DFT results

formula & symmetry & system & functional & result \\
\hline
CdPbSe2 & R-3m & on the lattice of MgPbSe2 & DFT (PBEsol) & mean distance to the nearest neighbour 2.851 Å; mean distance from the Cd site to its 6 nearest neighbours 2.801 Å \\
MoVS4 & - & sheet, on the lattice of HfVS4 & DFT (PBEsol) & mean distance to the nearest neighbour 2.400 Å; height between the outermost atoms 2.854 Å; mean distance from the Mo site to its 6 nearest neighbours 2.439 Å \\
ZrNbC₂ & #123 & constrained to the TiNbC₂ lattice & DFT (PBE) & mean distance to the nearest neighbour 2.204 Å; mean distance from the Zr site to its 6 nearest neighbours 2.206 Å \\
TiNiGeSi & #31 & +4.5% shear deformation between [001] and [100] & DFT (PBE) & mean distance to the nearest neighbour 2.427 Å; shortest distance from Si to its first shell of neighbours 2.347 Å; longest distance from Si to its first shell of neighbours 2.695 Å \\
Ba4GaTaO8 & C2/m & +3.6% uniaxial strain along [100], other dimensions held & DFT (PBE) & mean distance to the nearest neighbour 2.248 Å; shortest distance from Ba to its first shell of neighbours 2.772 Å; longest distance from Ba to its first shell of neighbours 3.045 Å \\
PtCoB2 & I-4m2 & +1.5% biaxial strain in the (001) plane, other dimensions held & DFT (PBE) & mean distance to the nearest neighbour 2.010 Å; shortest distance from Pt to its first shell of neighbours 2.317 Å; longest distance from Pt to its first shell of neighbours 2.837 Å \\
PbHgSe2 & - & sheet, -0.75% biaxial strain in its plane & DFT (r2SCAN) & mean distance to the nearest neighbour 2.701 Å; height between the outermost atoms 5.218 Å; shortest distance from Hg to its first shell of neighbours 2.566 Å; longest distance from Hg to its first shell of neighbours 2.566 Å \\
VSSe & #187 & +2% (0001) biaxial strain, out-of-plane dimension fixed & PBE+D3(BJ) & mean distance to the nearest neighbour 2.432 Å; shortest distance from S to its first shell of neighbours 2.384 Å; longest distance from S to its first shell of neighbours 2.384 Å \\